Calculated properties

| crystal | space group | system | functional | remark | result |
|---|---|---|---|---|---|
| single Y atom inserted into the a-Si:H network at 10 at.% H | - | +1 charge state, average over supercells | PBEsol on r2SCAN geometries | not checked against measurements; a learned potential made the glass; a saddle is unconfirmed; the glass settles at the lowest site, which raises the barrier | barrier to migrate 10 Å from its lowest site 1.85 eV |
| Cu | Fm-3m | randomly placed Ta atoms on Cu sites, 5.8 per 100 lattice sites | PBEsol | - | density 9.96 g/cm³; volume change from the perfect crystal with as many sites (uncertain by 0.5 points or more) 4.0 % |
| CoCp(CO)2 adsorbed on bare monoclinic HfO2(001) | - | associative (non-dissociative) adsorption at 0.95 nm⁻² | rev-vdW-DF2//r2SCAN+rVV10 | not checked against measurements; the surface is metastable, as it has a lower form; a bond of the surface opens | adsorption energy (negative if bound) -1.89 eV |
| clean (001) face of TiSi₂ in the C54 structure | - | C atom (in C9H17N2Zr; bonded to 3 H and N; one of 4 alike) of reacted ZrCp(NMe2)3 (split into C9H17N2Zr (on Si and Ti) and C2H6N (on Ti)), θ = 0.64 nm⁻² | RPBE ΔSCF on r2SCAN+rVV10 geometries | not checked against measurements; the thin slab distorts; the surface is metastable, as it has a lower form; other products may be lower | core-level C 1s binding-energy shift (relative to C bonded to 3 H and N in gaseous ZrCp(NMe2)3, after adding the adsorbate-free surface's work function) -1.59 eV |
| (CH₃)₂NNH₂ adsorbed on the Ru(0001) surface with 1.9 preadsorbed Cp ligands per nm² | - | A = 1.59 nm² | rev-vdW-DF2 | - | net Bader charge on the adsorbate 0.12 e; work function change on adsorption -0.65 eV; highest harmonic wavenumber of the adsorbate 3315 cm-1 |
| periodic (111) heterostructure of alternating BaTiO₃ and CaTiO₃ perovskite layers | - | stacking 1/1, all stresses relaxed, R3 structure, pc axes sorted a ≤ b ≤ c | PBEsol | not checked against measurements | lattice constant a 3.922 Å; lattice constant b 3.922 Å; lattice constant c 3.922 Å; volume per formula unit 60.30 Å³; mean bond angle at the anions that join octahedra 164.2 degrees; largest deviation of a cell angle from 90° 0.4 degrees |
| oxygen vacancy close to the interface between SiO₂ and the polar faces of 4H-SiC (model 3) | - | 0.8 Å into the a-SiO₂ from interface 1, (0001) Si face of 4H-SiC in contact with SiO₂, bonded to 2 Si | HSE06 | one site in one model; one charge is only metastable; the carrier is trapped on other atoms nearby; this method missed its lab check | vertical level above valence band of 4H-SiC (charge -1 to 0) 2.91 eV; relaxation energy after the vertical transition (charge -1 to 0) 0.61 eV; mass-weighted displacement ΔQ between the charge states (0/-1) 1.6 amu^½ Å |
| dissociation of adsorbed CH₃OH into adsorbed CH₃O and H on O-precovered Mo(110) (10.7 O atoms per nm²) | - | A = 1.12 nm² | r2SCAN+rVV10//rev-vdW-DF2 | the same calculation in rev-vdW-DF2 missed its lab check on clean surfaces' barriers; the layer has a lower arrangement that the search missed | activation barrier from the adsorbed reactant 0.73 eV; energy of the transition state less that on the clean surface, both relative to the gas 0.26 eV |
| clean monoclinic ZrO₂(1̄11) surface | - | surface Zr atom (bonded to 6 O, and to O of the adsorbate; 1.1 Å below the adsorbate-free surface's top heavy atom; one of 3 alike) beside reacted Ti(OiPr)4 (split into C9H21O3Ti (on O and Zr) and C3H7O (on Zr)), θ = 0.56 nm⁻² | r2SCAN ΔSCF on r2SCAN+rVV10 geometries | its lab check passed, but had no case like this; other products may be lower; less sure for a transition metal in a compound | core-level Zr 3d5/2 binding-energy shift (relative to the substrate's own line) -0.04 eV; initial-state part of the Zr 3d5/2 shift (relative to the substrate's own line) -0.07 eV; final-state (screening) part of the Zr 3d5/2 shift (relative to the substrate's own line) 0.03 eV |
| alpha-quartz GeO₂ | - | aluminum-for-germanium substitution next to a silicon-for-germanium substitution, charge 0, spin 1/2, about C1 symmetry, nucleus: Ge with 4 O at 1.72 to 1.82 Å, 1.82 Å from the atom with the most spin | HSE06 | HSE06, which gave the structure, may spread the hole too far; the isotropic part lacks core polarization | isotropic ⁷³Ge hyperfine coupling a 14.5 MHz; axial ⁷³Ge hyperfine coupling b (A∥ = a + 2b) 0.38 MHz |
| GaAlAs₂:S (P-4m2, 6.25% of As sites, [S] = 1.4×10²¹ cm⁻³) | - | ordered alloy, neutral dopants in a periodic supercell, undoped r2SCAN lattice parameters, without SOC | TASK on r2SCAN geometries | not checked against measurements | band velocity relative to the undoped band's (corrected for the array's band folding, at the Fermi surface) 0.95; spectral weight kept by the unfolded band (at the Fermi surface) 88 %; share of the band on S (at the Fermi surface) 5.5 %; share of the band on the replaced atom before doping (at the Fermi surface) 2.5 % |
| 4H-SiC | - | ruthenium interstitial, 4H polytype, charge +1, spin 1/2, about Cs symmetry, nucleus: Si with 4 C at 1.78 to 2.02 Å and 1 Ru at 2.14 Å, 2.14 Å from the atom with the most spin | r2SCAN on HSE06 geometries | the isotropic part lacks core polarization | isotropic ²⁹Si hyperfine coupling a -11.7 MHz; axial ²⁹Si hyperfine coupling b (A∥ = a + 2b) -6.84 MHz |